Simulation summary

At the PBEsol on HSE06 geometries level, hafnium-site tantalum paired with hafnium-site barium in m-HfO2 (charge 0, spin 1/2, about C1 symmetry, nucleus: Hf with 7 O at 2.00 to 2.77 Å, 2.77 Å from the atom with the most spin) (remark: this charge is never the stable one; the isotropic part lacks core polarization) shows a ¹⁷⁷Hf isotropic hyperfine parameter a_iso of -11.8 MHz and a dipolar ¹⁷⁷Hf hyperfine coupling constant T (A∥ = a_iso + 2T) of 0.03 MHz.